Calculated properties

| Formula | Symmetry | Method | Remark | Formation energy [eV/atom] | experiment |
|---|---|---|---|---|---|
| rhombohedral LiGaH | R-3m | r2SCAN meta-GGA | - | -0.26 | - |
| tetragonal YGeS | P4/nmm | rMS-RPBEl | - | -1.36 | - |
| tetragonal Ag2Cu5Al | I4/mmm | r2SCAN+SOC | - | 0.02 | - |
| tetragonal ordered Hf0.5Ti0.5Al3 | P4/mmm | HSE06 hybrid DFT | doubtful: it includes the strain energy of another functional's geometry | -0.41 | - |
| tetragonal NaAlHfO4 | I-4 | DFT-LDA | - | -3.14 | - |
| cubic zirconium monosilicide | Fm-3m | PET-OMAD-S (machine-learned potential) | - | -0.74 | ZrSi (phase not stated): formation enthalpy -35.3 kcal/mol (298 K) |
| tetragonal La2AuO2 | I4/mmm | HSE06 hybrid DFT | doubtful: it includes the strain energy of another functional's geometry | -2.63 | - |
| MgZn4STe4 | I-4 | PBEsol+D3(BJ) | doubtful: it includes the strain energy of another functional's geometry | -0.47 | - |
| hexagonal ordered Hf0.5Ti0.5As0.5P0.5 | P-6m2 | HSE06 hybrid DFT | doubtful: it includes the strain energy of another functional's geometry | -1.29 | - |
| LuNi4Ga | F-43m | r2SCAN meta-GGA | - | -0.41 | - |
| tetragonal NiTa7 | P4/mmm | HSE06 hybrid DFT | - | 0.01 | - |
| tetragonal CaHfIr | P4/nmm | rSCAN | doubtful: it includes the strain energy of another functional's geometry | -0.71 | - |
| orthorhombic ordered Ga0.25Al0.75As0.25Sb0.75 | Amm2 | N12 | - | -0.08 | - |
| tetragonal Pr2Zr2O5S2 | I4/mmm | DFT (PBEsol) | - | -3.10 | - |
| monoclinic AgSbO2 | C2/c | DFT (PBEsol) | - | -0.83 | - |
| hexagonal SrCu2 | P6/mmm | DFT (PBEsol) | - | 0.00 | - |
| orthorhombic BaPb2F6 | Immm | N12 | doubtful: it includes the strain energy of another functional's geometry | -2.96 | - |
| orthorhombic caesium peroxide | Cmce | GAM | doubtful: it includes the strain energy of another functional's geometry | -0.79 | Cs2O2 (Immm): formation enthalpy -497.87 kJ/mol, or -1.29 eV/atom (298.15 K) |
| LaSeO3F | P-1 | SevenNet-l3i5+D3(BJ) (machine-learned potential) | - | -2.43 | - |
| orthorhombic Ga3P2As | Imm2 | DFT (PBEsol) | - | -0.37 | - |
| YPt5 | F-43m | HSE06 hybrid DFT | - | -0.74 | - |
| In3Al2Sb3As2 | R3m | HSE06 hybrid DFT | - | -0.28 | - |
| hexagonal Ti2RuAgAl2 | P-6m2 | PET-OMAD-S (machine-learned potential) | - | -0.35 | - |
| Ba3La4O9 | R3 | BEEF-vdW | - | -3.18 | - |